Calculated properties

With r²SCAN, we obtain for ZrTiN2 [I41/amd] (spin-orbit: if heavy) a logarithmic mean energy of the phonons that couple in r2SCAN, with any correction for spin-orbit coupling of 24.0 meV, a London penetration depth without defects in r2SCAN, with any correction for spin-orbit coupling of 37 nm, a coherence length without defects in r2SCAN, with any correction for spin-orbit coupling of 28 nm, a spread of the superconducting gap over the Fermi surface in r2SCAN, with any correction for spin-orbit coupling of 32 % and a product of λ and the phonons' mean square energy in r2SCAN, with any correction for spin-orbit coupling of 1143 meV².
Calculations on LiMgAl6 intermetallic [#225] (spin-orbit: if heavy) with r²SCAN yield a logarithmic mean energy of the phonons that couple in r2SCAN, with any correction for spin-orbit coupling of 25.4 meV, a London penetration depth without defects in r2SCAN, with any correction for spin-orbit coupling of 26 nm, a coherence length without defects in r2SCAN, with any correction for spin-orbit coupling of 1193 nm, a spread of the superconducting gap over the Fermi surface in r2SCAN, with any correction for spin-orbit coupling of 24 % and a product of λ and the phonons' mean square energy in r2SCAN, with any correction for spin-orbit coupling of 358 meV².
Calculations on ScZrNb4Cu3 intermetallic [#129] (spin-orbit: if heavy) with r²SCAN yield a logarithmic mean energy of the phonons that couple in r2SCAN, with any correction for spin-orbit coupling of 12.8 meV, a London penetration depth without defects in r2SCAN, with any correction for spin-orbit coupling of 63 nm, a coherence length without defects in r2SCAN, with any correction for spin-orbit coupling of 17 nm, a spread of the superconducting gap over the Fermi surface in r2SCAN, with any correction for spin-orbit coupling of 82 % and a product of λ and the phonons' mean square energy in r2SCAN, with any correction for spin-orbit coupling of 315 meV².
Calculations on ordered BaAlGe0.75Si0.25 [#187] (spin-orbit: if heavy) with r²SCAN yield a logarithmic mean energy of the phonons that couple in r2SCAN, with any correction for spin-orbit coupling of 5.6 meV, a London penetration depth without defects in r2SCAN, with any correction for spin-orbit coupling of 102 nm, a coherence length without defects in r2SCAN, with any correction for spin-orbit coupling of 19 nm, a spread of the superconducting gap over the Fermi surface in r2SCAN, with any correction for spin-orbit coupling of 23 % and a product of λ and the phonons' mean square energy in r2SCAN, with any correction for spin-orbit coupling of 167 meV².
Calculations on zirconium niobium molybdenum oxide (Zr3Nb2MoO) [#227] (spin-orbit: if heavy) with r²SCAN yield a logarithmic mean energy of the phonons that couple in r2SCAN, with any correction for spin-orbit coupling of 19.3 meV, a London penetration depth without defects in r2SCAN, with any correction for spin-orbit coupling of 104 nm, a coherence length without defects in r2SCAN, with any correction for spin-orbit coupling of 171 nm, a spread of the superconducting gap over the Fermi surface in r2SCAN, with any correction for spin-orbit coupling of 48 % and a product of λ and the phonons' mean square energy in r2SCAN, with any correction for spin-orbit coupling of 235 meV².
With r²SCAN, we obtain for C40 vanadium disilicide (spin-orbit: if heavy) a logarithmic mean energy of the phonons that couple in r2SCAN, with any correction for spin-orbit coupling of 34.7 meV, a London penetration depth without defects in r2SCAN, with any correction for spin-orbit coupling of 83 nm, a coherence length without defects in r2SCAN, with any correction for spin-orbit coupling of 393 nm and a product of λ and the phonons' mean square energy in r2SCAN, with any correction for spin-orbit coupling of 567 meV².
With r²SCAN, we obtain for niobium germanide (Nb19Ge5) [#47] (spin-orbit: if heavy) a logarithmic mean energy of the phonons that couple in r2SCAN, with any correction for spin-orbit coupling of 17.5 meV, a London penetration depth without defects in r2SCAN, with any correction for spin-orbit coupling of 130 nm, a coherence length without defects in r2SCAN, with any correction for spin-orbit coupling of 4 nm, a spread of the superconducting gap over the Fermi surface in r2SCAN, with any correction for spin-orbit coupling of 33 % and a product of λ and the phonons' mean square energy in r2SCAN, with any correction for spin-orbit coupling of 526 meV².
With r²SCAN, we obtain for calcium indium silicide (CaInSi) [#156] (spin-orbit: if heavy) a logarithmic mean energy of the phonons that couple in r2SCAN, with any correction for spin-orbit coupling of 7.8 meV, a London penetration depth without defects in r2SCAN, with any correction for spin-orbit coupling of 71 nm, a coherence length without defects in r2SCAN, with any correction for spin-orbit coupling of 79 nm, a spread of the superconducting gap over the Fermi surface in r2SCAN, with any correction for spin-orbit coupling of 57 %, a product of λ and the phonons' mean square energy in r2SCAN, with any correction for spin-orbit coupling of 149 meV² and a thermodynamic critical field at 0 K of 43 mT.
With r²SCAN, we obtain for nickel aluminum germanide (NiAl8Ge) [#123] (spin-orbit: if heavy) a logarithmic mean energy of the phonons that couple in r2SCAN, with any correction for spin-orbit coupling of 17.9 meV, a London penetration depth without defects in r2SCAN, with any correction for spin-orbit coupling of 33 nm, a coherence length without defects in r2SCAN, with any correction for spin-orbit coupling of 757 nm, a spread of the superconducting gap over the Fermi surface in r2SCAN, with any correction for spin-orbit coupling of 64 % and a product of λ and the phonons' mean square energy in r2SCAN, with any correction for spin-orbit coupling of 281 meV².
With r²SCAN, we obtain for Zr3Zn intermetallic [#123] (spin-orbit: if heavy) a logarithmic mean energy of the phonons that couple in r2SCAN, with any correction for spin-orbit coupling of 12.2 meV, a London penetration depth without defects in r2SCAN, with any correction for spin-orbit coupling of 60 nm, a coherence length without defects in r2SCAN, with any correction for spin-orbit coupling of 71 nm, a spread of the superconducting gap over the Fermi surface in r2SCAN, with any correction for spin-orbit coupling of 34 % and a product of λ and the phonons' mean square energy in r2SCAN, with any correction for spin-orbit coupling of 165 meV².
With Eliashberg theory (on r²SCAN's linear response, with PBEsol's spin-orbit correction), we obtain for pyrite-type copper ditelluride (spin-orbit: if heavy) a logarithmic mean energy of the phonons that couple in r2SCAN, with any correction for spin-orbit coupling of 8.8 meV, a London penetration depth without defects in r2SCAN, with any correction for spin-orbit coupling of 83 nm, a coherence length without defects in r2SCAN, with any correction for spin-orbit coupling of 284 nm and a product of λ and the phonons' mean square energy in r2SCAN, with any correction for spin-orbit coupling of 64 meV².
With r²SCAN, we obtain for niobium vanadium silicide (NbV2Si) [#131] (spin-orbit: if heavy) a logarithmic mean energy of the phonons that couple in r2SCAN, with any correction for spin-orbit coupling of 20.6 meV, a London penetration depth without defects in r2SCAN, with any correction for spin-orbit coupling of 85 nm, a coherence length without defects in r2SCAN, with any correction for spin-orbit coupling of 8 nm, a spread of the superconducting gap over the Fermi surface in r2SCAN, with any correction for spin-orbit coupling of 34 % and a product of λ and the phonons' mean square energy in r2SCAN, with any correction for spin-orbit coupling of 585 meV².